Calculated properties

lanthanum copper oxide (La<sub>2</sub>Cu<sub>2</sub>O<sub>5</sub>) (Pbam, No. 55); r2SCAN+U; magnetization M 0.00 Bohr magnetons per atom
zinc indium vanadium oxide (ZnIn<sub>3</sub>V<sub>4</sub>O<sub>16</sub>) (P2/m, No. 10); r2SCAN+U; magnetization M 0.04 Bohr magnetons per atom
In2TeS (R3m); optB86b-vdW; magnetization M 0.00 Bohr magnetons per atom
Na2Ge2O5 (Ima2); r2SCAN; magnetization M 0.00 Bohr magnetons per atom
scandium iron cobalt boride (Sc<sub>2</sub>FeCo<sub>5</sub>B<sub>2</sub>) (P4/mbm, No. 127); r2SCAN; magnetization M 0.49 Bohr magnetons per atom
zirconium mercury carbide (Zr<sub>4</sub>Hg<sub>4</sub>C<sub>3</sub>) (P-3m1, No. 164); r2SCAN; magnetization M 0.00 Bohr magnetons per atom
NiGeSe (Pca2<sub>1</sub>, No. 29); r2SCAN; magnetization M 0.00 Bohr magnetons per atom
Ta3S4 (P-3m1); r2SCAN+rVV10; magnetization M 0.00 Bohr magnetons per atom
BaMn<sub>3</sub>Co<sub>8</sub>Ge<sub>3</sub>As<sub>2</sub> (P-4m2, No. 115); r2SCAN (remark: the magnetic order is undecided); magnetization M 1.32 Bohr magnetons per atom
Al<sub>4</sub>CO<sub>4</sub> (P2<sub>1</sub>, No. 4); r2SCAN; magnetization M 0.00 Bohr magnetons per atom
intermetallic Nb<sub>5</sub>Co (Cmmm, No. 65); r2SCAN; magnetization M 0.00 Bohr magnetons per atom
Li<sub>2</sub>Cu<sub>2</sub>SiTe<sub>3</sub>Se (Pnma, No. 62); r2SCAN; magnetization M 0.00 Bohr magnetons per atom
Zn(OH)F (P212121); HSE06; magnetization M 0.00 Bohr magnetons per atom
barium strontium bismuth iodide (Ba<sub>3</sub>Sr<sub>9</sub>Bi<sub>4</sub>I<sub>12</sub>) (Pm-3n, No. 223); r2SCAN+rVV10; magnetization M 0.00 Bohr magnetons per atom
cesium calcium copper arsenide (CsCa<sub>2</sub>Cu<sub>9</sub>As<sub>5</sub>) (P-6m2, No. 187); r2SCAN; magnetization M 0.00 Bohr magnetons per atom
zirconium titanium nitride (Zr<sub>5</sub>Ti<sub>4</sub>N<sub>10</sub>) (P-1, No. 2); r2SCAN; magnetization M 0.00 Bohr magnetons per atom
nickel indium oxide (NiInO<sub>3</sub>) (R3, No. 146); r2SCAN; magnetization M 0.20 Bohr magnetons per atom
magnesium beryllium indium sulfide (Mg<sub>7</sub>Be<sub>8</sub>InS<sub>16</sub>) (P2, No. 3); r2SCANh; magnetization M 0.00 Bohr magnetons per atom
Dy<sub>3</sub>CdO<sub>2</sub>(BH<sub>4</sub>)<sub>2</sub>Br<sub>4</sub>F (Pm, No. 6); r2SCAN+rVV10 (remark: 4f moments left out); magnetization M 0.00 Bohr magnetons per atom
cobalt nickel silicide (CoNiSi) (Pmc2<sub>1</sub>, No. 26); r2SCAN; magnetization M 0.00 Bohr magnetons per atom
Ag2TiS3 (P31m); r2SCAN+rVV10; magnetization M 0.00 Bohr magnetons per atom
nickel copper zinc silicide (Ni<sub>4</sub>CuZnSi<sub>7</sub>) (Imma, No. 74); r2SCAN; magnetization M 0.00 Bohr magnetons per atom
TaGeAs (P4/nmm); r2SCAN; magnetization M 0.00 Bohr magnetons per atom
Cs3Hf12N16 (R-3m); r2SCAN+rVV10; magnetization M 0.00 Bohr magnetons per atom